With PBEsol on rescaled r2SCAN geometries (VASP), we obtain for Si substituting for B at the (111) coherent twin boundary in BAs (F-43m, cubic) (ortho-twin, in the +1 charge state) (remark: not checked against measurements; uncertain by about 0.005 eV from the potential step across the fault) a dopant segregation energy at the site closest to the fault plane, taken from the side of the polar fault with the lower dopant energy, negative values meaning segregation is favored of -0.056 eV. With RPBE on rescaled rev-vdW-DF2 geometries, we obtain for Hf in place of one Co atom 3.0 Å below the Co/Si-terminated CoSi(100) surface (remark: the same calculation in rev-vdW-DF2 missed its lab check on pure metals) a segregation energy relative to the equivalent site 4.3 Å below the surface (negative if this site is favored) of -0.92 eV.